{"formula": "amorphous In-Ga-Zn-O (In:Ga:Zn = 1:2:1)", "case": "O atom (neighbours Ga at 1.88 Å (which has 4 O), Zn at 1.92 Å (4 O), Zn at 1.95 Å (4 O)), defect-free, quenched sample 4, 1 eV broadening, energy scale calibrated to ZnO's measured peak", "xc": "r2SCAN with a full core hole", "remark": "not checked against measurements; a learned potential made the glass", "X-ray absorption cross-section σ at O K-edge peak 1 of 2 [Mb]": 1.21, "maximum cross-section σ_max of O K-edge absorption peak 2 of 2 [Mb]": 0.63}
{"formula": "amorphous InGaZnO4 with a low mass density of 4.75 g cm⁻³", "case": "O atom (of a hydroxyl; neighbours Zn at 2.09 Å (which has 4 O), Zn at 2.11 Å (4 O), In at 2.26 Å (6 O); H at 0.975 Å; 0.98 Å from the defect) at interstitial H (charge +1; as a hydroxyl; nearest metals Zn at 2.4 Å, In at 2.5 Å, Zn at 2.6 Å, Ga at 3.3 Å and Ga at 3.7 Å), 1 eV broadening, energy scale calibrated to ZnO's measured peak", "xc": "LAK with a full core hole on r2SCAN geometries", "remark": "not checked against measurements; a learned potential made the glass", "X-ray absorption cross-section σ at O K-edge peak 1 of 3 [Mb]": 1.39, "maximum cross-section σ_max of O K-edge absorption peak 2 of 3 [Mb]": 1.42, "absolute height of the 3rd of 3 oxygen K-edge absorption peaks [Mb]": 0.65}
{"formula": "amorphous In-Ga-Zn-O (In:Ga:Zn = 1:1:2)", "case": "O atom (neighbours Ga at 1.82 Å (which has 4 O), Zn at 1.93 Å (4 O), In at 2.29 Å (6 O)), defect-free, quenched sample 4, 1 eV broadening, energy scale calibrated to ZnO's measured peak", "xc": "LAK with a full core hole on r2SCAN geometries", "remark": "not checked against measurements; a learned potential made the glass", "X-ray absorption cross-section σ at O K-edge peak 1 of 2 [Mb]": 1.02, "maximum cross-section σ_max of O K-edge absorption peak 2 of 2 [Mb]": 0.38}
{"formula": "amorphous indium zinc oxide with an atomic In:Zn ratio of 1:3", "case": "O atom (neighbours Zn at 1.92 Å (which has 4 O), Zn at 2.04 Å (4 O), Zn at 2.06 Å (5 O), In at 2.20 Å (5 O)), defect-free, quenched sample 3, 1 eV broadening, energy scale calibrated to ZnO's measured peak", "xc": "LAK with a full core hole on r2SCAN geometries", "remark": "not checked against measurements; a learned potential made the glass", "X-ray absorption cross-section σ at O K-edge peak 1 of 3 [Mb]": 1.10, "maximum cross-section σ_max of O K-edge absorption peak 2 of 3 [Mb]": 0.49, "absolute height of the 3rd of 3 oxygen K-edge absorption peaks [Mb]": 0.48}
{"formula": "am-In2O3", "case": "O atom (neighbours In at 2.09 Å (which has 5 O), In at 2.12 Å (5 O), In at 2.23 Å (7 O)), defect-free, quenched sample 1, 1 eV broadening, energy scale calibrated to ZnO's measured peak", "xc": "r2SCAN with a full core hole", "remark": "not checked against measurements; a learned potential made the glass", "X-ray absorption cross-section σ at O K-edge peak 1 of 4 [Mb]": 1.04, "maximum cross-section σ_max of O K-edge absorption peak 2 of 4 [Mb]": 0.68, "absolute height of the 3rd of 4 oxygen K-edge absorption peaks [Mb]": 0.80, "absolute height of the 4th of 4 oxygen K-edge XAS peaks [Mb]": 0.49}
{"formula": "amorphous In-Ga-Zn oxide (In:Ga:Zn = 3:1:2)", "case": "O atom (neighbours Ga at 1.86 Å (which has 4 O), Ga at 1.96 Å (4 O), In at 2.27 Å (5 O), In at 2.57 Å (6 O); 2.08 Å from the defect) at an O vacancy (charge 0; the missing O was bonded to 1 In, 2 Ga and 1 Zn; nearest metals In at 1.7 Å, Ga at 2.0 Å, Zn at 2.1 Å, Ga at 2.2 Å and In at 3.7 Å), 1 eV broadening, energy scale calibrated to ZnO's measured peak", "xc": "LAK with a full core hole on r2SCAN geometries", "remark": "not checked against measurements; a learned potential made the glass; it may ionize in a larger cell", "X-ray absorption cross-section σ at O K-edge peak 1 of 3 [Mb]": 1.09, "maximum cross-section σ_max of O K-edge absorption peak 2 of 3 [Mb]": 0.77, "absolute height of the 3rd of 3 oxygen K-edge absorption peaks [Mb]": 0.56}
{"formula": "amorphous In-Ga-Zn-O (In:Ga:Zn = 5:1:3)", "case": "O atom (neighbours In at 2.05 Å (which has 5 O), In at 2.10 Å (6 O), In at 2.12 Å (6 O)), defect-free, quenched sample 3, 1 eV broadening, energy scale calibrated to ZnO's measured peak", "xc": "LAK with a full core hole on r2SCAN geometries", "remark": "not checked against measurements; a learned potential made the glass", "X-ray absorption cross-section σ at O K-edge peak 1 of 3 [Mb]": 0.89, "maximum cross-section σ_max of O K-edge absorption peak 2 of 3 [Mb]": 0.78, "absolute height of the 3rd of 3 oxygen K-edge absorption peaks [Mb]": 0.68}
{"formula": "amorphous In-Ga-Zn-O (In:Ga:Zn = 2:1:2)", "case": "O atom (neighbours Ga at 1.81 Å (which has 4 O), In at 2.01 Å (4 O), Zn at 2.02 Å (4 O); 1.88 Å from the defect) at an O vacancy (charge +2; the missing O was bonded to 2 In, 1 Ga and 1 Zn; nearest metals Ga at 2.1 Å, Zn at 2.4 Å, In at 2.4 Å, In at 2.6 Å and Ga at 3.2 Å), 1 eV broadening, energy scale calibrated to ZnO's measured peak", "xc": "LAK with a full core hole on r2SCAN geometries", "remark": "not checked against measurements; a learned potential made the glass", "X-ray absorption cross-section σ at O K-edge peak 1 of 4 [Mb]": 1.02, "maximum cross-section σ_max of O K-edge absorption peak 2 of 4 [Mb]": 0.69, "absolute height of the 3rd of 4 oxygen K-edge absorption peaks [Mb]": 0.59, "absolute height of the 4th of 4 oxygen K-edge XAS peaks [Mb]": 0.52}
{"formula": "amorphous In-Ga-Zn oxide (In:Ga:Zn = 1:3:6)", "case": "O atom (neighbours Zn at 2.01 Å (which has 4 O), Zn at 2.08 Å (5 O), Zn at 2.11 Å (4 O), In at 2.23 Å (6 O)), defect-free, quenched sample 2, 1 eV broadening, energy scale calibrated to ZnO's measured peak", "xc": "r2SCAN with a full core hole", "remark": "not checked against measurements; a learned potential made the glass", "X-ray absorption cross-section σ at O K-edge peak 1 of 2 [Mb]": 1.10, "maximum cross-section σ_max of O K-edge absorption peak 2 of 2 [Mb]": 0.77}
{"formula": "amorphous In-Ga-Zn-O (In:Ga:Zn = 3:1:1)", "case": "O atom (neighbours Ga at 1.83 Å (which has 4 O), Ga at 1.89 Å (5 O), Zn at 1.97 Å (5 O)), defect-free, quenched sample 4, 1 eV broadening, energy scale calibrated to ZnO's measured peak", "xc": "LAK with a full core hole on r2SCAN geometries", "remark": "not checked against measurements; a learned potential made the glass", "X-ray absorption cross-section σ at O K-edge peak 1 of 2 [Mb]": 1.36, "maximum cross-section σ_max of O K-edge absorption peak 2 of 2 [Mb]": 1.27}
{"formula": "amorphous In-Ga-Zn-O (In:Ga:Zn = 1:3:2)", "case": "O atom (of a hydroxyl; neighbours Ga at 1.99 Å (which has 5 O), Ga at 2.00 Å (4 O), In at 2.44 Å (6 O); H at 0.970 Å; 0.97 Å from the defect) at interstitial H (charge +1; as a hydroxyl; nearest metals Ga at 2.5 Å, Ga at 2.6 Å, In at 2.9 Å, In at 3.3 Å and Zn at 3.5 Å), 1 eV broadening, energy scale calibrated to ZnO's measured peak", "xc": "r2SCAN with half a core hole", "remark": "not checked against measurements; a learned potential made the glass", "X-ray absorption cross-section σ at O K-edge peak 1 of 2 [Mb]": 1.42, "maximum cross-section σ_max of O K-edge absorption peak 2 of 2 [Mb]": 0.52}
{"formula": "amorphous Ga2O3", "case": "O atom (neighbours Ga at 1.84 Å (which has 4 O), Ga at 1.89 Å (4 O), Ga at 2.01 Å (6 O)), defect-free, quenched sample 3, 1 eV broadening, energy scale calibrated to ZnO's measured peak", "xc": "r2SCAN with half a core hole", "remark": "not checked against measurements; a learned potential made the glass", "X-ray absorption cross-section σ at O K-edge peak 1 of 4 [Mb]": 0.94, "maximum cross-section σ_max of O K-edge absorption peak 2 of 4 [Mb]": 1.08, "absolute height of the 3rd of 4 oxygen K-edge absorption peaks [Mb]": 1.10, "absolute height of the 4th of 4 oxygen K-edge XAS peaks [Mb]": 0.46}
{"formula": "amorphous In-Ga-Zn oxide (In:Ga:Zn = 2:1:1)", "case": "O atom (neighbours Zn at 2.04 Å (which has 4 O), In at 2.18 Å (5 O), In at 2.20 Å (5 O), In at 2.25 Å (6 O)), defect-free, quenched sample 3, 1 eV broadening, energy scale calibrated to ZnO's measured peak", "xc": "r2SCAN with half a core hole", "remark": "not checked against measurements; a learned potential made the glass", "X-ray absorption cross-section σ at O K-edge peak 1 of 2 [Mb]": 1.29, "maximum cross-section σ_max of O K-edge absorption peak 2 of 2 [Mb]": 0.89}
{"formula": "amorphous indium gallium oxide with an atomic In:Ga ratio of 3:1", "case": "O atom (neighbours Ga at 1.86 Å (which has 5 O), In at 2.07 Å (5 O), In at 2.17 Å (6 O)), defect-free, quenched sample 4, 1 eV broadening, energy scale calibrated to ZnO's measured peak", "xc": "LAK with a full core hole on r2SCAN geometries", "remark": "not checked against measurements; a learned potential made the glass", "X-ray absorption cross-section σ at O K-edge peak 1 of 4 [Mb]": 0.86, "maximum cross-section σ_max of O K-edge absorption peak 2 of 4 [Mb]": 0.91, "absolute height of the 3rd of 4 oxygen K-edge absorption peaks [Mb]": 0.68, "absolute height of the 4th of 4 oxygen K-edge XAS peaks [Mb]": 0.56}
{"formula": "amorphous indium gallium oxide with an atomic In:Ga ratio of 1:1", "case": "O atom (neighbours Ga at 1.81 Å (which has 4 O), In at 2.11 Å (6 O), In at 2.16 Å (6 O)), defect-free, quenched sample 2, rearranged to a lower form, 1 eV broadening, energy scale calibrated to ZnO's measured peak", "xc": "r2SCAN with half a core hole", "remark": "not checked against measurements; a learned potential made the glass", "X-ray absorption cross-section σ at O K-edge peak 1 of 3 [Mb]": 1.18, "maximum cross-section σ_max of O K-edge absorption peak 2 of 3 [Mb]": 0.93, "absolute height of the 3rd of 3 oxygen K-edge absorption peaks [Mb]": 0.89}
{"formula": "amorphous indium zinc oxide with an atomic In:Zn ratio of 1:1", "case": "O atom (neighbours Zn at 1.98 Å (which has 4 O), Zn at 2.00 Å (4 O), Zn at 2.06 Å (4 O), In at 2.17 Å (5 O); 2.73 Å from the defect) at an O vacancy (charge 0; the missing O was bonded to 3 In; nearest metals In at 1.8 Å, In at 1.9 Å, In at 2.7 Å, Zn at 3.0 Å and Zn at 3.3 Å), 1 eV broadening, energy scale calibrated to ZnO's measured peak", "xc": "r2SCAN with half a core hole", "remark": "not checked against measurements; a learned potential made the glass", "X-ray absorption cross-section σ at O K-edge peak 1 of 4 [Mb]": 1.16, "maximum cross-section σ_max of O K-edge absorption peak 2 of 4 [Mb]": 0.85, "absolute height of the 3rd of 4 oxygen K-edge absorption peaks [Mb]": 0.51, "absolute height of the 4th of 4 oxygen K-edge XAS peaks [Mb]": 0.48}
{"formula": "amorphous In-Ga-Zn-O (In:Ga:Zn = 1:1:4)", "case": "O atom (neighbours Zn at 1.91 Å (which has 3 O), Zn at 1.96 Å (4 O), Zn at 1.98 Å (4 O), Zn at 2.02 Å (4 O); 2.9 Å from the defect) at an O vacancy (charge +2; the missing O was bonded to 1 In, 1 Ga and 1 Zn; nearest metals In at 2.2 Å, Zn at 2.3 Å, Ga at 2.8 Å, Zn at 3.1 Å and Zn at 3.4 Å), 1 eV broadening, energy scale calibrated to ZnO's measured peak", "xc": "r2SCAN with a full core hole", "remark": "not checked against measurements; a learned potential made the glass", "X-ray absorption cross-section σ at O K-edge peak 1 of 3 [Mb]": 1.07, "maximum cross-section σ_max of O K-edge absorption peak 2 of 3 [Mb]": 0.49, "absolute height of the 3rd of 3 oxygen K-edge absorption peaks [Mb]": 0.39}
{"formula": "amorphous In-Ga-Zn-O (In:Ga:Zn = 4:1:1)", "case": "O atom (of a hydroxyl; neighbours In at 2.07 Å (which has 5 O), In at 2.16 Å (6 O); H at 0.999 Å; 1.0 Å from the defect) at interstitial H (charge +1; as a hydroxyl; nearest metals In at 2.7 Å, In at 2.8 Å, In at 2.9 Å, In at 3.0 Å and In at 3.1 Å), 1 eV broadening, energy scale calibrated to ZnO's measured peak", "xc": "r2SCAN with a full core hole", "remark": "not checked against measurements; a learned potential made the glass; includes a lasting rearrangement of the glass", "X-ray absorption cross-section σ at O K-edge peak 1 of 2 [Mb]": 0.84, "maximum cross-section σ_max of O K-edge absorption peak 2 of 2 [Mb]": 1.19}
{"formula": "amorphous In-Ga-Zn-O (In:Ga:Zn = 10:1:1)", "case": "O atom (of a hydroxyl; neighbours In at 2.08 Å (which has 5 O), In at 2.13 Å (6 O); H at 0.970 Å; 0.97 Å from the defect) at interstitial H (charge +1; as a hydroxyl; nearest metals In at 2.5 Å, In at 2.7 Å, Ga at 2.7 Å, In at 2.8 Å and In at 2.9 Å), 1 eV broadening, energy scale calibrated to ZnO's measured peak", "xc": "LAK with a full core hole on r2SCAN geometries", "remark": "not checked against measurements; a learned potential made the glass; includes a lasting rearrangement of the glass", "X-ray absorption cross-section σ at O K-edge peak 1 of 4 [Mb]": 1.12, "maximum cross-section σ_max of O K-edge absorption peak 2 of 4 [Mb]": 0.91, "absolute height of the 3rd of 4 oxygen K-edge absorption peaks [Mb]": 0.92, "absolute height of the 4th of 4 oxygen K-edge XAS peaks [Mb]": 0.54}
{"formula": "amorphous In-Ga-Zn oxide (In:Ga:Zn = 2:2:1)", "case": "O atom (neighbours Ga at 1.84 Å (which has 4 O), Ga at 1.90 Å (5 O), In at 2.34 Å (6 O)), defect-free, quenched sample 1, 1 eV broadening, energy scale calibrated to ZnO's measured peak", "xc": "r2SCAN with a full core hole", "remark": "not checked against measurements; a learned potential made the glass", "X-ray absorption cross-section σ at O K-edge peak 1 of 2 [Mb]": 1.13, "maximum cross-section σ_max of O K-edge absorption peak 2 of 2 [Mb]": 1.04}
{"formula": "amorphous In-Ga-Zn-O (In:Ga:Zn = 4:2:3)", "case": "O atom (of a hydroxyl; neighbours In at 2.08 Å (which has 6 O), In at 2.18 Å (5 O), Zn at 2.27 Å (5 O); H at 1.010 Å; 1.01 Å from the defect) at interstitial H (charge +1; as a hydroxyl; nearest metals Zn at 2.5 Å, Zn at 2.5 Å, In at 2.5 Å, Ga at 2.8 Å and Ga at 2.8 Å), 1 eV broadening, energy scale calibrated to ZnO's measured peak", "xc": "r2SCAN with half a core hole", "remark": "not checked against measurements; a learned potential made the glass", "X-ray absorption cross-section σ at O K-edge peak 1 of 4 [Mb]": 0.53, "maximum cross-section σ_max of O K-edge absorption peak 2 of 4 [Mb]": 0.74, "absolute height of the 3rd of 4 oxygen K-edge absorption peaks [Mb]": 1.01, "absolute height of the 4th of 4 oxygen K-edge XAS peaks [Mb]": 1.05}
{"formula": "amorphous In-Ga-Zn-O (In:Ga:Zn = 5:1:6)", "case": "O atom (neighbours Zn at 2.12 Å (which has 4 O), In at 2.13 Å (5 O), In at 2.16 Å (5 O), Zn at 2.17 Å (5 O); 2.27 Å from the defect) at an O vacancy (charge +2; the missing O was bonded to 1 In and 3 Zn; nearest metals Zn at 2.0 Å, In at 2.3 Å, Zn at 2.4 Å, Zn at 2.5 Å and In at 3.6 Å), 1 eV broadening, energy scale calibrated to ZnO's measured peak", "xc": "r2SCAN with half a core hole", "remark": "not checked against measurements; a learned potential made the glass", "X-ray absorption cross-section σ at O K-edge peak 1 of 5 [Mb]": 0.99, "maximum cross-section σ_max of O K-edge absorption peak 2 of 5 [Mb]": 0.91, "absolute height of the 3rd of 5 oxygen K-edge absorption peaks [Mb]": 0.79, "absolute height of the 4th of 5 oxygen K-edge XAS peaks [Mb]": 0.48, "absolute height of the 5th of 5 oxygen K-edge XAS peaks [Mb]": 0.43}